Calculated properties

Crystal  Theory  Remark  Segregation energy relative to the most stable site in bulk Mo (negative = favourable) [eV]
intergranular diffusion of H along the Σ9 (221)[11̄0] symmetric tilt boundary in bcc Mo  RPBE  the same calculation in r2SCAN missed its lab check  -0.84